Formula; Space group; Functional; Remark; Result
Ag2V2O7; Fdd2; r2SCAN; -; magnon bandwidth 79 meV
Zr5Fe4Zn; P4/mmm; r2SCAN; With all its spins parallel, the crystal lies 12 meV per spin above this order in r2SCAN, which is far less than in the model. So its spins don't follow the model, and none of these values can be relied on; "magnon bandwidth 395 meV; fastest magnon speed 38 km/s; slowest magnon speed 17 km/s"
Sc3FeAu2; P4/mmm; r2SCAN; -; "magnon bandwidth 798 meV; fastest magnon speed 74 km/s"
Hf2TiIn3; Cmmm; r2SCAN; -; "magnon bandwidth 299 meV; fastest magnon speed 100 km/s; slowest magnon speed 84 km/s"
Sc4Co3Cu; P4/mmm; r2SCAN; -; magnon bandwidth 585 meV
Sr5MnFe4O10; Fmmm; r2SCAN; -; magnon bandwidth 82 meV
Ti3TeSe6; P-3m1; r2SCAN; -; magnon bandwidth 188 meV
Ti4MnFe3; P4/mmm; r2SCAN; -; magnon bandwidth 456 meV
LaCo2Ge2; I4/mmm; r2SCAN; With all its spins parallel, the crystal lies 25 meV per spin above this order in r2SCAN, which is far less than in the model. So its spins don't follow the model, and none of these values can be relied on; "magnon bandwidth 147 meV; fastest magnon speed 62 km/s"
MoIr2Al8; Immm; r2SCAN; -; magnon bandwidth 390 meV